At the r2SCAN level, Ca_Nb in D022 NbAl₃ (space group I4/mmm) (site fraction 1/9) shows a lattice constant a of 3.857 Å, a lattice constant c of 8.654 Å, a mean distance from the doped site to its 12 nearest neighbours of 2.902 Å and a change in volume per atom of 2.386 %. At the evGW0@r2SCAN level, neutral Hᵢ in Ba1 Cl1 H1 O1 (space group Pnma) (calculated in a cell of 32 atoms) shows a calculated widest gap near the Fermi level of 5.284 eV and a calculated gap between filled and empty levels of 1.956 eV. According to PET-MAD-S 1.6 (machine-learned potential), neutral V_Mg (15-fold site) in Ca-Mg-Cu compound CaMg₆Cu₆ (space group P6/mmm) (relative to the pure elements, supercell of 39 atoms) has a formation energy of 1.71 eV. According to HSE06, Au_Si in orthorhombic ZnSiN₂ (site fraction 1/8) has a calculated widest gap near the Fermi level of 1.768 eV, a calculated gap between filled and empty levels of 1.423 eV, a net spin moment of the cell of 3 μB and a largest spin moment on one atom of 0.684 μB.